transition-state theory on HSE06-D3(BJ)//r²SCAN+rVV10 predicts that (2,4-dimethylpentadienyl)(ethylcyclopentadienyl)ruthenium adsorbed on a full inhibitor layer of bis(dimethylamino)dimethylsilane (bound by SiMe2(NMe2)2 + H* → SiC4H12N* + C2H7N; 2.1 per nm²), less one molecule per cell, on amorphous SiO2 with 4.1 OH per nm² (1.45 nm² cell) (remark: not checked against measurements; one patch of a glass that a learned potential made; the reference layer relaxed to a lower form; the slab has a lower form; with estimated vibrations) has an Arrhenius activation energy E_a,des for desorption of the intact molecule, T = 250 °C of 0.85 eV, a base-10 logarithm of the rate constant for desorption of the intact molecule in s⁻¹ at 150 °C of 8.7, a base-10 logarithm of the rate constant for desorption of the intact molecule in s⁻¹ at 250 °C of 10.7 and a base-10 logarithm of the rate constant for desorption of the intact molecule in s⁻¹ at 350 °C of 12.0.